r2SCAN gives V_O near the interface of an amorphous Al2O3 layer on bixbyite In2O3(001) (5.2 Å into the amorphous Al2O3 from interface 1) (remark: one site in one model; shallow levels aren't counted; a nearby site is lower; a lower state of another sort isn't counted; a lower structure may be missing) a charge state stable throughout the bixbyite In2O3 bandgap of 2 e.